Computed values

According to DFT (r2SCAN), wurtzite-derived Mg$_2$PN$_3$ has an ε$_{inf}$ of 3.97, a lowest optical phonon frequency at Γ of 241 1/cm and a top of the phonon spectrum at Γ with the LO–TO correction applied of 1123 1/cm.